{"formula": "N on O's site with added F near the interface of amorphous SiO2 on amorphous InGaZnO4 (model 2)", "case": "6.4 Å into the amorphous InGaZnO4 from interface 1", "xc": "HISS", "remark": "one site in one model; a metastable level in HSE06; the glass itself may hold the carrier; includes a wider rearrangement of the stack; an unsure charge correction; the same calculation in HSE06 missed its lab check", "defect level (+3/+2) above E_V of a-InGaZnO4 [eV]": 2.69}